Computed values

crystal	symmetry	case	method	remark	result
IGZO	P2/m, monoclinic	indium vacancy, Ga and Zn ordered in rows, charge 0, spin 1/2, on the In site with 6 O at a mean 2.19 Å, about C1 symmetry, nucleus: Ga with 4 O at 1.80 to 1.97 Å, 2.31 Å from the atom with the most spin	DD-PBE0 on HSE06 geometries	the state is in doubt; the isotropic part lacks core polarization	isotropic hyperfine parameter a(⁶⁹Ga) -13.9 MHz; ⁶⁹Ga anisotropic hyperfine parameter b (A∥ = a + 2b) 0.70 MHz
Sn(NMe2)4 adsorbed on amorphous SiO2 with 4.1 OH per nm²	-	coverage 0.69 per nm², intact	r2SCAN+rVV10	one small patch, and a learned potential made the glass; the surface is metastable, as it has a lower form; at best metastable, as a reacted form is lower in r2SCAN+rVV10	Bader net charge on the adsorbed molecule or its fragments 0.24 e; adsorption-induced vacuum level shift -0.88 eV
reaction 1/2 [RuF5]2(g) + 5/4 [AlH(CH3)2]2(g) → Ru(s) + 5/2 Al(CH3)2F(g) + 5/2 HF(g)	-	-	ωB97M-V with measured sublimation enthalpies	this method missed its lab check	change in enthalpy on reaction, ΔH, at 298 K -7.73 eV
Si(111), with one H on each top Si atom	-	etch step (*Si)SiF3 + HF(g) + HF(g) → *SiH + HF(g) + SiF4(g) (HF breaking the last Si-Si back bond, with a second HF as the proton's relay; once the site has reacted with 2 HF), 1.15 nm² cell	ωB97M-V//r2SCAN+rVV10	not checked against measurements	total co-adsorption energy of the two molecules in the initial state, negative for binding -0.61 eV; reaction energy from the separated reactants to the separated products -1.70 eV; energy of the adsorbed products relative to the separated reactants, before desorption -2.21 eV; co-desorption energy of the two gaseous products 0.52 eV
monoclinic HfO2	P21/c	N on O's site, on the O site with 3 Hf neighbours at a mean 2.08 Å, net spin 1 μB at charge +6 and 0 μB at charge +5, in a metastable form at charge +5	HISS	it has rearranged away from the named sites; an unsure charge correction; the host also self-traps holes; such barriers missed their lab check, and real ones can be far lower	height of the crossing point above the initial-state minimum in the configuration coordinate diagram, hole capture at q = +5 0.14 eV; Marcus barrier for valence-band hole capture by the +5 charge state 0.14 eV
P impurity at the bcc-Mo Σ13(510)[001] STGB	-	most compressed Mo substitutional site, solute coverage 1/0.76 nm⁻²	r2SCAN	this method missed its lab check	segregation energy relative to a substitutional site in bulk Mo (negative = favorable segregation) -1.12 eV